First-principles data

| formula | space group | case | method | remark | result |
|---|---|---|---|---|---|
| HfO2/SiO2/Si(001) | - | Si atom (bonded to 1 O at 1.61 Å and 3 Si at 2.32 to 2.33 Å; bonded to the added O; 5.6 Å into the Si from the Si/SiO2 interface at the channel's upper face) at interstitial O (charge 0; 6.5 Å into the Si from the Si/SiO2 interface at the channel's upper face) in a stack | PBEsol ΔSCF on HSE06 geometries | atoms' shifts narrowly missed their lab check; one small model of the interface; the frozen core made Si's shifts 12% too large in test molecules | Si 2p core-level shift relative to the same atom in the defect-free structure 0.49 eV; Si 2p ΔBE, initial-state part (with defect minus without, same atom) 0.20 eV; final-state contribution to the Si 2p core-level shift relative to the same atom without the defect 0.29 eV |
| nitrided SiO2/4H-SiC (polar faces) | - | Si atom (bonded to 1 H at 1.46 Å, 2 O at 1.62 to 1.65 Å and 1 N at 1.72 Å; bonded to the added H; 1.8 Å into the amorphous SiO2 from the interface at the Si face (0001) of 4H-SiC) at an O vacancy with added 2 H (charge 0; 1.3 Å into the amorphous SiO2 from the interface at the Si face (0001) of 4H-SiC) in a stack | r2SCAN ΔSCF on HSE06 geometries | atoms' shifts narrowly missed their lab check; one small model of the interface; the frozen core made Si's shifts 12% too large in test molecules; includes this model's interface dipole | Si 2p binding energy minus its average over interior sites of the 4H-SiC without the defect 1.31 eV |
| SiO2 on the polar faces of GaN | - | Si atom (bonded to 3 O at 1.63 to 1.65 Å and 1 Si at 2.36 Å; 1.5 Å from the defect's centre; 4.3 Å into the amorphous SiO2 from the interface at the N face (000-1) of GaN) at an O vacancy (charge 0; 4.1 Å into the amorphous SiO2 from the interface at the N face (000-1) of GaN) in a stack | PBEsol ΔSCF on HSE06 geometries | atoms' shifts narrowly missed their lab check; one small model of the interface; the frozen core made Si's shifts 12% too large in test molecules | Si 2p core-level shift relative to the same atom in the defect-free structure -0.66 eV; Si 2p ΔBE, initial-state part (with defect minus without, same atom) -0.29 eV; final-state contribution to the Si 2p core-level shift relative to the same atom without the defect -0.37 eV |
| Si4O5N2-covered Si(001) | - | Si atom (bonded to 1 H at 1.50 Å, 1 O at 1.64 Å and 2 Si at 2.36 to 2.39 Å; 3.1 Å from the defect's centre; 1.0 Å into the Si from the interface) at a regular Si-Si bond with added 2 H (charge 0; 1.0 Å into the Si from the interface) in a stack | HSE06 ΔSCF | atoms' shifts narrowly missed their lab check; one small model of the interface; a bond of the stack has broken; the frozen core made Si's shifts 12% too large in test molecules | Si 2p core-level shift relative to the mean binding energy inside defect-free Si 1.16 eV |
| Si3N4-covered Si(001) | - | Si atom (bonded to 3 N at 1.71 to 1.80 Å and 1 Si at 2.26 Å; 2.3 Å from the defect's centre; 3.6 Å into the amorphous Si3N4 from the interface) at an N vacancy (charge -1; 3.2 Å into the amorphous Si3N4 from the interface) in a stack | r2SCAN ΔSCF on HSE06 geometries | atoms' shifts narrowly missed their lab check; one small model of the interface; the frozen core made Si's shifts 12% too large in test molecules | Si 2p core-level shift relative to the same atom in the defect-free structure -1.59 eV |
| Si(001)–SiO2 interface subjected to a biaxial compression of 1.5% | - | Si atom (bonded to 3 Si at 2.35 to 2.51 Å; 2.0 Å from the defect's centre; 6.2 Å into the Si from the interface) at a Si vacancy (charge 0; 7.7 Å into the Si from the interface) in a stack | r2SCAN ΔSCF on HSE06 geometries | atoms' shifts narrowly missed their lab check; one small model of the interface; the frozen core made Si's shifts 12% too large in test molecules | Si 2p core-level shift relative to the mean binding energy inside defect-free Si 0.12 eV |
| amorphous Hf0.5Zr0.5O2 on amorphous SiO2 | - | Si atom (bonded to 4 O at 1.58 to 1.65 Å; 3.3 Å from the defect's centre; 0.7 Å into the amorphous SiO2 from the interface) at interstitial H (charge -1; 0.5 Å into the amorphous SiO2 from the interface) in a stack | PBEsol ΔSCF on HSE06 geometries | atoms' shifts narrowly missed their lab check; one small model of the interface; includes a wider rearrangement of the stack; the frozen core made Si's shifts 12% too large in test molecules | Si 2p core-level shift relative to the same atom in the defect-free structure 0.36 eV; Si 2p ΔBE, initial-state part (with defect minus without, same atom) 0.35 eV; final-state contribution to the Si 2p core-level shift relative to the same atom without the defect 0.01 eV |
| zinc-blende GaSb | - | Si-vacancy pair (Si_Sb–V_Sb), charge +2, atom: Si with 4 Ga at 2.39 to 2.46 Å, part of the defect | HSE06 ΔSCF on r2SCAN geometries | such values missed their lab check; one k-point can split like atoms by about 0.3 eV; the frozen core may make Si's shifts 10 to 20% too large | Si 2p BE shift referenced to the silicon-on-antimony defect with charge -1 0.65 eV |
| 4H-SiC | P63mc, #186 | S-vacancy pair (S_C–V_C), 4H polytype, charge +2, on the C site with 4 Si at 1.89 Å and the C site with 4 Si at 1.88 to 1.90 Å, atom: Si with 2 C at 1.87 Å, 1 S at 2.39 Å and 1 Si at 2.42 Å, 1.6 Å from the defect | PBEsol ΔSCF on r2SCAN geometries | such values missed their lab check; the frozen core may make Si's shifts 10 to 20% too large | silicon 2p core-electron binding energy minus its value at the same site in the defect-free lattice 0.81 eV; ΔEB(Si 2p) relative to the perfect-crystal Si site average 0.83 eV |
| pseudomorphic Si0.5Ge0.5/Si(001) | - | Si atom (bonded to 4 Si at 2.34 to 2.36 Å; 3.9 Å from the defect's centre; 3.4 Å into the Si from the interface) at a Si vacancy (charge 0; 3.4 Å into the Si from the interface) in a stack | HSE06 ΔSCF | atoms' shifts narrowly missed their lab check; one small model of the interface; the frozen core made Si's shifts 12% too large in test molecules; includes this model's interface dipole | ΔEB(Si 2p) with respect to the mean EB inside the Si0.5Ge0.5 without the defect -0.15 eV |
| hexagonal BN | - | C-Si pair (C_N–Si_B), at the measured lattice, charge 0, atom: Si with 1 C at 1.64 Å and 2 N at 1.64 Å, part of the defect | HSE06 ΔSCF on r2SCAN geometries | such values missed their lab check; the frozen core may make Si's shifts 10 to 20% too large | Si 2p BE shift referenced to the silicon-on-boron defect with charge +1 -2.32 eV |
| all-amorphous ZrO2-on-SiO2 stack | - | Si atom (bonded to 3 O at 1.66 to 1.70 Å and 1 Zr at 2.88 Å; 1.4 Å from the defect's centre; 0.9 Å into the amorphous SiO2 from the interface) at an O vacancy (charge 0; 0.3 Å into the amorphous ZrO2 from the interface) in a stack | r2SCAN ΔSCF on HSE06 geometries | atoms' shifts narrowly missed their lab check; one small model of the interface; the frozen core made Si's shifts 12% too large in test molecules | core-level shift (CLS) of Si 2p from its mean binding energy inside the pristine (defect-free) amorphous SiO2 -1.87 eV |
| SiO2 on Si0.75Ge0.25(001) pseudomorphic to Si | - | Si atom (bonded to 2 Si at 2.35 Å and 1 Ge at 2.55 Å; 2.0 Å from the defect's centre; 7.9 Å into the Si0.75Ge0.25 from the interface) at a Si vacancy (charge 0; 8.9 Å into the Si0.75Ge0.25 from the interface) in a stack | r2SCAN ΔSCF on HSE06 geometries | atoms' shifts narrowly missed their lab check; one small model of the interface; the alloy is an ordered stand-in; the frozen core made Si's shifts 12% too large in test molecules; not converged with the cell's size | ΔEB(Si 2p) with respect to the mean EB inside the Si0.75Ge0.25 without the defect -0.12 eV |
| layer of SiO2 on top of Si3N4 | - | Si atom (bonded to 3 O at 1.60 to 1.62 Å and 1 N at 1.69 Å; 4.2 Å from the defect's centre; 0.4 Å into the amorphous SiO2 from the interface) at interstitial O (charge 0; 0.5 Å into the amorphous Si3N4 from the interface) in a stack | PBEsol ΔSCF on HSE06 geometries | atoms' shifts narrowly missed their lab check; one small model of the interface; the frozen core made Si's shifts 12% too large in test molecules; includes this model's interface dipole | core-level shift (CLS) of Si 2p from its mean binding energy inside the pristine (defect-free) amorphous Si3N4 0.62 eV; initial-state component of the Si 2p binding-energy shift, referenced to the average peak position inside the pristine a-Si3N4 -0.05 eV; Si 2p binding energy shift arising from final-state effects, relative to the average line inside the amorphous Si3N4 in the absence of the defect 0.67 eV |
| a-SiO2/a-InGaZnO4 stack (model 2) | - | Si atom (bonded to 3 O at 1.63 to 1.64 Å and 1 N at 1.70 Å; bonded to the added N; 5.7 Å into the amorphous SiO2 from the other interface) at an O vacancy with added NH (charge 0; 6.3 Å into the amorphous SiO2 from the interface) in a stack | r2SCAN ΔSCF on HSE06 geometries | atoms' shifts narrowly missed their lab check; one small model of the interface; the frozen core made Si's shifts 12% too large in test molecules | core-level shift (CLS) of Si 2p from its mean binding energy inside the pristine (defect-free) amorphous SiO2 -0.15 eV |
| cubic Y2O3 | Ia-3, #206 | Al-Si pair (Al_Y–Si_Y), charge -1, on the Y site with 6 O at 2.28 Å and the Y site with 6 O at 2.25 to 2.33 Å, atom: Si with 3 O at 1.73 to 1.81 Å, part of the defect | r2SCAN ΔSCF | such values missed their lab check; the frozen core may make Si's shifts 10 to 20% too large | Si 2p BE shift referenced to the silicon-on-yttrium defect with charge +1 -2.38 eV; initial-state Si 2p binding-energy shift with respect to the Si_Y defect with charge +1 -1.87 eV; core-hole screening contribution to the Si 2p binding-energy shift with respect to substitutional Si_Y with charge +1 -0.51 eV |
| corundum (Al2O3) | - | Ca-Si pair (Ca_Al–Si_Al), charge -2, atom: Si with 3 O at 1.67 to 1.74 Å, part of the defect | r2SCAN ΔSCF | such values missed their lab check; the frozen core may make Si's shifts 10 to 20% too large | Si 2p BE shift referenced to the silicon-on-aluminum defect with charge +1 -3.90 eV; initial-state Si 2p binding-energy shift with respect to the Si_Al defect with charge +1 -3.83 eV; core-hole screening contribution to the Si 2p binding-energy shift with respect to substitutional Si_Al with charge +1 -0.07 eV |
| cubic C | Fd-3m, #227 | Mg-Si pair (Mg_C–Si_C), charge 0, atom: Si with 6 C at 1.82 to 2.27 Å and 1 Mg at 2.20 Å, part of the defect | PBEsol ΔSCF on r2SCAN geometries | such values missed their lab check; one k-point can split like atoms by about 0.3 eV; the frozen core may make Si's shifts 10 to 20% too large | Si 2p BE shift referenced to the silicon-on-carbon defect with charge 0 0.34 eV |
| alpha-quartz GeO2 | P3121 | Al on Ge's site next to Si on Ge's site, charge -1, atom: Si with 4 O at 1.59 to 1.65 Å, part of the defect | HSE06 ΔSCF on r2SCAN geometries | such values missed their lab check; the frozen core may make Si's shifts 10 to 20% too large | Si 2p BE shift referenced to the silicon-on-germanium defect with charge 0 -1.01 eV |
| zinc-blende Si0.5Ge0.5 | - | Cu substitutional on Si, an ordered alloy, charge -1, atom: Si with 4 Ge at 2.37 to 2.41 Å, 3.9 Å from the defect | r2SCAN ΔSCF | such values missed their lab check; the ground state's spin is unsure; one k-point can split like atoms by about 0.3 eV; the frozen core may make Si's shifts 10 to 20% too large | ΔEB(Si 2p) relative to the perfect crystal -0.45 eV; initial-state component of the silicon 2p XPS chemical shift, referenced to the defect-free host -0.44 eV; final-state contribution to the Si 2p core-level shift relative to the perfect crystal -0.01 eV |
| Si3N4/GaN system (polar GaN orientations) | - | Si atom (bonded to 4 N at 1.72 to 1.82 Å; 3.0 Å from the defect's centre; 4.1 Å into the amorphous Si3N4 from the interface at the Ga face (0001) of GaN) at an N vacancy (charge +3; 5.1 Å into the amorphous Si3N4 from the interface at the Ga face (0001) of GaN) in a stack | PBEsol ΔSCF on HSE06 geometries | atoms' shifts narrowly missed their lab check; one small model of the interface; includes a wider rearrangement of the stack; a lower structure may be missing; the frozen core made Si's shifts 12% too large in test molecules | Si 2p core-level shift relative to the same atom in the defect-free structure 1.46 eV; Si 2p ΔBE, initial-state part (with defect minus without, same atom) 1.53 eV; final-state contribution to the Si 2p core-level shift relative to the same atom without the defect -0.07 eV |
| TiN(001)/a-HfO2/a-SiO2/TiN(001) with 1.7 nm⁻² of excess O | - | Si atom (bonded to 3 O at 1.64 to 1.65 Å and 1 N at 1.67 Å; bonded to the added N; 3.6 Å into the amorphous SiO2 from the electrode's outer plane) at N on O's site (2.1 Å into the amorphous SiO2 from the electrode's outer plane) in a stack | LAK ΔSCF on r2SCAN geometries | atoms' shifts narrowly missed their lab check; one small model of the interface; the stack has a lower, rebuilt form; the shift's zero is unsure by a few tenths of an eV; the frozen core made Si's shifts 12% too large in test molecules | Si 2p core-level shift (CLS) referenced to the average binding energy 3 to 5.5 Å from the metal in amorphous SiO2 with the defect absent -1.47 eV |
| HfO2/SiO2 on Si0.5Ge0.5(001) strained to Si | - | Si atom (bonded to 2 O at 1.64 to 1.66 Å, 1 Si at 2.31 Å and 1 Ge at 2.33 Å; bonded to the added O; 0.8 Å into the Si0.5Ge0.5 from the Si0.5Ge0.5/SiO2 interface at the channel's upper face) at a Si dangling bond (backed by one Ge, one O and one Si) with added OH (charge 0; 0.2 Å into the amorphous SiO2 from the Si0.5Ge0.5/SiO2 interface at the channel's upper face) in a stack | r2SCAN ΔSCF on HSE06 geometries | atoms' shifts narrowly missed their lab check; one small model of the interface; the alloy is an ordered stand-in; the frozen core made Si's shifts 12% too large in test molecules | ΔEB(Si 2p) with respect to the mean EB inside the Si0.5Ge0.5 without the defect 1.49 eV |
| Si2N2O-covered Si(001) | - | Si atom (bonded to 1 H at 1.48 Å, 2 N at 1.64 to 1.71 Å and 1 O at 1.77 Å; 2.3 Å from the defect's centre; 3.7 Å into the amorphous Si2N2O from the interface) at an N vacancy (charge +1; 2.7 Å into the amorphous Si2N2O from the interface) in a stack | HSE06 ΔSCF | atoms' shifts narrowly missed their lab check; one small model of the interface; atoms move off their sites; the frozen core made Si's shifts 12% too large in test molecules; includes this model's interface dipole | Si 2p core-level shift relative to the mean binding energy inside defect-free Si 3.43 eV |